Computed values

| crystal | system | functional | remark | result |
|---|---|---|---|---|
| amorphous In-Zn-O with In:Zn = 1:3 | O atom (neighbours Zn at 1.84 Å (which has 3 O), Zn at 1.92 Å (4 O), Zn at 2.01 Å (4 O), Zn at 2.12 Å (5 O); 2.83 Å from the defect) at an O vacancy (charge +2; the missing O was bonded to 2 In and 1 Zn; nearest metals In at 2.3 Å, Zn at 2.3 Å, In at 2.7 Å, Zn at 2.8 Å and Zn at 2.9 Å), 1 eV line broadening, absolute energy scale set by the measured peak of ZnO | LAK with a full core hole on r²SCAN geometries | not checked against measurements; a learned potential made the glass | peak cross-section of the O K-edge absorption (1st of 4 peaks) 0.97 Mb; peak cross-section of the O K-edge absorption (2nd of 4 peaks) 0.84 Mb; peak cross-section of the O K-edge absorption (3rd of 4 peaks) 0.76 Mb; peak cross-section of the O K-edge absorption (4th of 4 peaks) 0.50 Mb |
| amorphous In-Ga-O with In:Ga = 1:1 | Ga atom (neighbours O at 1.85, 1.89, 1.89 and 2.02 Å; H at 1.76 Å; nearest metal In at 2.91 Å; 1.76 Å from the defect) at interstitial H (charge -1; as H on metal; nearest metals Ga at 1.8 Å, In at 2.0 Å, In at 2.7 Å, In at 3.1 Å and In at 3.4 Å) | DFT-r2SCAN | such values missed their lab check; a learned potential made the glass; usually not the lowest form at this charge; includes a lasting rearrangement of the glass | quadrupole coupling C_Q of ⁷¹Ga -18.9 MHz; field-gradient asymmetry η 0.32 |